compound	symmetry	case	theory	remark	result
α-Al2O3	R-3c	nearest-neighbor O_i–Y_Al pair, charge 0, C1 symmetry, local vibrational mode: the highest of 2, mainly a stretch of O-O	PBEsol at r²SCAN's lattice	its lab check passed, but had no case like this	harmonic vibrational wavenumber 1074 cm^-1
clean (110) surface of tungsten	-	band of the symmetric C-H stretch of CH3 bonded to Si (one mode per cell) at the reacting site after the step SiMe3(NMe2) → SiMe3* + NMe2*, computational cell 1.1 nm² in area	DFT-PBEsol	such values missed their lab check in r2SCAN+rVV10; the product may have lower forms	ω_harm 2928 cm^-1